DFT results

crystal	space group	system	theory	work function Φ [eV]
Cu$_{4}$YSi$_{2}$(1 1 1) slab	P4$_{2}$/mnm, No. 136	-	DFT (r2SCAN)	3.67
YPd$_{2}$B$_{2}$C (yttrium palladium borocarbide)	I4/mmm, No. 139	(1 1 2)-oriented surface	DFT (r2SCAN)	4.11
SnTe$_{2}$ (tin ditelluride)	P$\bar{3}$m1, No. 164	(01$\bar{1}$1)-oriented surface	DFT (r2SCAN)	5.44
W$_{7}$Hf(3 1 2) slab	P4/mmm, No. 123	-	DFT (r2SCAN)	4.10